Calculated properties

Compound & System & Theory & Remark & Adsorption energy before reaction (negative if bound) [eV] & Reaction energy (from the separated reactants to the product) [eV] & Reaction energy (from the separated reactants to the product, at the best site found) [eV] \\
\hline
α-cristobalite SiO2(101) with a surface Cl concentration of 4.9 × 10¹⁴ atoms/cm² & etch step (*O)3SiCl + HCl(g) → (*O)2SiCl2 + *OH (HCl breaking the Si-O back bond), computational cell spanning 1.63 nm² in the surface plane & RPBE//r2SCAN+rVV10 & not checked against measurements & 0.22 & 1.37 & 0.73 \\